Computed values

r²SCAN+rVV10 predicts that WOCl4 adsorbed on a full inhibitor layer of butanethiol (bound by BuSH → C4H9S* + ½ H2; 5.6 per nm²), less one molecule per cell, on clean TiN(100) (1.78 nm² periodic slab model) (remark: not checked against measurements; it binds more strongly between the inhibitors; the adsorbed precursor is ionized, so this holds only at about one per cell; the reference layer relaxed to a lower form) has a molecular adsorption energy (negative if bound) of -0.96 eV.
transition-state theory on rev-vdW-DF2//r²SCAN+rVV10 predicts that the reaction Ru(tmm)(CO)3 → C7H5O3Ru* + H* (by C-H scission; Ru(tmm)(CO)3 = tricarbonyl(trimethylenemethane)ruthenium) at a full inhibitor layer of aniline (bound by aniline → C6H6N* + ½ H2; 2.7 per nm²), less one molecule per cell, on bare W(110) (1.48 nm² cell, gas at 10 Pa) (remark: not checked against measurements; with estimated vibrations) has a Arrhenius activation energy of the reaction from the adsorbed state (250 °C) of 0.47 eV, a log10 of the rate constant of the reaction from the adsorbed state in s⁻¹ (250 °C) of 8.6, a log10 of the reverse rate constant in s⁻¹ (250 °C) of 5.7 and a log10 of the reaction probability per collision (250 °C) of 0.0.